{"compound": "AuSn3", "space_group": "I-42m", "system": "119Sn Mössbauer spectrum", "method": "r2SCAN", "average isomer shift relative to CaSnO₃ or SnO₂ [mm/s]": 2.72}
{"compound": "orthorhombic Sc₇Sn₃C₂", "space_group": "Cmmm, No. 65", "system": "Sn-119 Mossbauer data", "method": "r2SCAN", "average isomer shift relative to CaSnO₃ or SnO₂ [mm/s]": 1.72}
{"compound": "orthorhombic SrCaPt₂Sn₄", "space_group": "Amm2, No. 38", "system": "Sn-119 Mossbauer data", "method": "r2SCAN", "average isomer shift relative to CaSnO₃ or SnO₂ [mm/s]": 2.07}
{"compound": "orthorhombic Y₂InSn₃", "space_group": "Cmmm, No. 65", "system": "Sn-119 Mossbauer data", "method": "r2SCAN", "average isomer shift relative to CaSnO₃ or SnO₂ [mm/s]": 2.20}
{"compound": "Sc4Co2Sn5", "space_group": "P2/m", "system": "119Sn Mössbauer spectrum", "method": "r2SCAN", "average isomer shift relative to CaSnO₃ or SnO₂ [mm/s]": 2.06}
{"compound": "Ba2Ir3ZnSn4", "space_group": "P-4m2", "system": "119Sn Mössbauer spectrum", "method": "r2SCAN", "average isomer shift relative to CaSnO₃ or SnO₂ [mm/s]": 1.76}
{"compound": "orthorhombic Ca₂Rh₃Sn₅", "space_group": "Cmc2₁, No. 36", "system": "Sn-119 Mossbauer data", "method": "r2SCAN", "average isomer shift relative to CaSnO₃ or SnO₂ [mm/s]": 1.89}
{"compound": "monoclinic Mg₃In₂Sn₃", "space_group": "C2, No. 5", "system": "Sn-119 Mossbauer data", "method": "r2SCAN", "average isomer shift relative to CaSnO₃ or SnO₂ [mm/s]": 2.54}
{"compound": "Pd15Sn4Te", "space_group": "P4/mmm", "system": "119Sn Mössbauer spectrum", "method": "r2SCAN", "average isomer shift relative to CaSnO₃ or SnO₂ [mm/s]": 1.69}
{"compound": "monoclinic Sn₂GeS₄", "space_group": "P2₁/m, No. 11", "system": "Sn-119 Mossbauer data", "method": "r2SCAN+rVV10", "average isomer shift relative to CaSnO₃ or SnO₂ [mm/s]": 3.63}
{"compound": "orthorhombic Co₅Ga₃Sn₂", "space_group": "Cmcm, No. 63", "system": "Sn-119 Mossbauer data", "method": "r2SCAN", "average isomer shift relative to CaSnO₃ or SnO₂ [mm/s]": 1.55}
{"compound": "rhombohedral Pd₆PtSn₁₂", "space_group": "R3̄, No. 148", "system": "Sn-119 Mossbauer data", "method": "r2SCAN", "average isomer shift relative to CaSnO₃ or SnO₂ [mm/s]": 2.12}
{"compound": "hexagonal NbV₆Sn₆", "space_group": "P6/mmm, No. 191", "system": "Sn-119 Mossbauer data", "method": "r2SCAN", "average isomer shift relative to CaSnO₃ or SnO₂ [mm/s]": 1.76}
{"compound": "orthorhombic DyFe₆Sn₆", "space_group": "Cmcm, No. 63", "system": "Sn-119 Mossbauer data", "method": "r2SCAN", "average isomer shift relative to CaSnO₃ or SnO₂ [mm/s]": 1.77}
{"compound": "monoclinic Sr₂Rh₂Sn₃", "space_group": "C2/m, No. 12", "system": "Sn-119 Mossbauer data", "method": "r2SCAN", "average isomer shift relative to CaSnO₃ or SnO₂ [mm/s]": 1.86}
{"compound": "orthorhombic Sr₃Sn₄", "space_group": "Cmcm, No. 63", "system": "Sn-119 Mossbauer data", "method": "r2SCAN", "average isomer shift relative to CaSnO₃ or SnO₂ [mm/s]": 2.17}